Calculated properties

Crystal  Space group  Functional  Offset of the lowest direct bandgap above the fundamental bandgap in one-shot GW before excitonic corrections [eV]
InGaAl2O6  C2/c, no. 15  G0W0 from r²SCAN  0.00